Calculated properties

When Ga5 Ni1 U1 [P4/mmm, No. 123] is calculated with DFT (r2SCAN) (remark: not the ground state; doubtful), the lowest optical phonon at the zone centre (negative if imaginary) is 91.56 cm⁻¹. When ScO2 [C2/m] (-2.4% biaxial strain in the (001) plane) is calculated with AM05, the computed band gap is 3.2 eV.